Calculated properties

B_i in amorphous Pd$_{80}$Si$_{20}$, atom relaxed after insertion at the largest voids, unweighted mean over sites | PBEsol on r2SCAN geometries (remark: the same calculation in r2SCAN missed its lab check; a learned potential made the glass; single hops understate the barrier to diffusion) | E$_{m}$ of the easiest single hop: 0.62 eV
an extra Sb atom in amorphous ZrB2, relaxed from the largest voids, mean over sites | PBEsol on r2SCAN geometries (remark: the same calculation in r2SCAN missed its lab check; a learned potential made the glass; some hops end in hardly any well; single hops understate the barrier to diffusion) | E$_{m}$ of the easiest single hop: 2.72 eV | solution energy at the easiest hop's saddle against bulk Sb: 4.57 eV
K_i in amorphous ZrB$_{2}$, atom relaxed after insertion at the largest voids, unweighted mean over sites | RPBE on r2SCAN geometries (remark: the same calculation in r2SCAN missed its lab check; a learned potential made the glass; single hops understate the barrier to diffusion) | E$_{m}$ of the easiest single hop: 2.83 eV | solution energy at the easiest hop's saddle against bulk K: 7.26 eV
an extra P atom in amorphous TaC, relaxed from the largest voids, mean over sites | RPBE on r2SCAN geometries (remark: the same calculation in r2SCAN missed its lab check; a learned potential made the glass; the glass settled further at some sites; single hops understate the barrier to diffusion) | E$_{m}$ of the easiest single hop: 1.38 eV | solution energy at the easiest hop's saddle against bulk P: 1.51 eV